Simulation summary

According to r²SCAN+U ΔSCF, scaled to measurement, Gd2LiSiB3O10 [P21, monoclinic] has a lowest Ce³⁺ 4f–5d absorption energy of 3.42 eV and an emission energy E_em of the 5d → 4f transition of Ce³⁺ of 3.23 eV.
According to r²SCAN+rVV10, the (010) surface of MnSn3O8 [P21/c] has a specific surface energy of 1.62 J/m^2.
According to r²SCAN+rVV10, the Ru2Ba5O9Cl2(0001) surface [P63/mmc, hexagonal] has a VBM depth below vacuum of 4.67 eV.
At the r²SCAN+rVV10 level, Au2Y [I4/mmm, tetragonal] shows a B_0 of 115 GPa.
At the r²SCAN+rVV10 level, Zr2SiAs3 [P-4m2, tetragonal] shows a volume of 18.4 A^3/atom.
At the the RPA on parting layers (on PBEsol's orbitals, with r²SCAN+D4's spacing and relaxation) level, lithium dihydrogen arsenate [C2/c, monoclinic] shows an exfoliation energy in the random phase approximation of 37.7 meV/Å².
According to r²SCAN, the (100) surface of CuAlO2 [Pna21] has a specific surface energy of 1.24 J/m^2.
According to r²SCAN, VNiO3 [P-1, triclinic] has a maximum local magnetic moment of 1.55 μB, a magnetisation μ_0M of 0.00 T and an energy change from FM to the most stable non-FM ordering of -53 meV per magnetic atom.
According to r²SCAN, the NbHf2Si2(100) surface [P4/mbm, tetragonal] has a work function of 3.98 eV.
At the HSE level, Ga17O21N3 [Cm, monoclinic] shows a calculated direct gap E_g^dir of 3.36 eV.
At the r²SCAN level, TaAg3O4 [P4122, tetragonal] shows a crystal density of 8.39 g/cc, an energy relative to competing phases of 50 meV atom⁻¹ and a cohesive energy E_c of 4.89 eV atom⁻¹.
At the r²SCAN level, gadolinium oxyhydride [P4/nmm, tetragonal] shows a maximum local magnetic moment of 6.85 μB, a magnetisation μ_0M of 0.00 T and an energy change from FM to the most stable non-FM ordering of -6 meV per magnetic atom.
According to r²SCAN, silver nickelate [P21/m, monoclinic] has a B_0 of 88 GPa.
According to r²SCAN, the Hf2ON2(111) surface [P1, triclinic] has a specific surface energy of 1.52 J/m^2.
At the r²SCAN+rVV10 level, the HfAgCsTe3(11-1) surface [P21/m, monoclinic] shows a specific surface energy of 0.41 J/m^2.
At the a learned potential, on a structure that the potential relaxed and DFT didn't level, VHg2K3Te6 [I4/mcm, tetragonal] shows an equilibrium volume V_0 from ML force field relaxation only (no DFT relaxation) of 32.11 A^3/atom, a ΔE_f with both energy and relaxation from an ML potential instead of DFT of -0.584 eV atom⁻¹ and a MLIP energy above competing phases (MLIP-relaxed structure, no DFT relaxation) of 86 meV atom⁻¹.
According to r²SCAN+U, the MoAl3O6(0001) surface [R-3, rhombohedral] has a VBM depth below vacuum of 5.60 eV.
According to the study of a defect (r²SCAN+rVV10, against HSE06's band edges, with one trapped carrier's self-interaction removed), a lithium dopant on a magnesium site (LiMg) in Mg4Se3Br2 [Fdd2, orthorhombic] has a defect formation energy E_f (E_F at midgap, most favorable chemical potentials) of -0.12 eV.
At the r²SCAN level, Ir2OsW [Cmcm, orthorhombic] shows a B_0 of 390 GPa.
At the r²SCAN level, Nb4CrS4 [I4/m, tetragonal] shows a net magnetic moment μ of 0.00 μ_B/atom.
According to r²SCAN, PtSr2GeO6 [Fm-3m, cubic] has an E_f of -2.00 eV atom⁻¹.
According to r²SCAN, Hf3NiPt2 [Pnma] has a modulus of rigidity of 50 GPa and an E-modulus of 137 GPa.
At the HSE level, Sr2CaSO4F4 [Pmma, orthorhombic] shows a calculated energy gap of 7.05 eV.
At the r²SCAN+U+rVV10 level, AlNi2NaO6 [P2/m, monoclinic] shows an E_f of -1.58 eV atom⁻¹.